{"compound": "Tb6PdNi12Cd4", "space_group": "Im-3m, no. 229", "method": "GGA-PBE", "unit-cell parameter a [Å]": 9.235}
{"compound": "Pb2ZrTiO6", "space_group": "P4mm, no. 99", "method": "GGA-PBEsol", "unit-cell parameter a [Å]": 3.994, "lattice constant c [Å]": 8.413, "calculated density [g/cm^3]": 8.036, "average nearest-neighbor distance ⟨dNN⟩ [Å]": 2.066, "shortest center-to-vertex distance in the Ti coordination polyhedron [Å]": 1.776, "maximum distance from Ti to its first-shell neighbors [Å]": 1.776}
{"compound": "KTl2Mn2F7", "space_group": "I4/mmm, no. 139", "method": "PBE+U", "unit-cell parameter a [Å]": 4.278, "lattice constant c [Å]": 22.53}
{"compound": "TaW", "space_group": "P2/m, no. 10", "method": "GGA-PBE", "unit-cell parameter a [Å]": 2.825, "cell parameter along the b axis [Å]": 4.581, "lattice constant c [Å]": 7.908, "calculated density [g/cm^3]": 17.76, "average nearest-neighbor distance ⟨dNN⟩ [Å]": 2.749, "angle between the a and c axes of the conventional cell [degrees]": 90.65}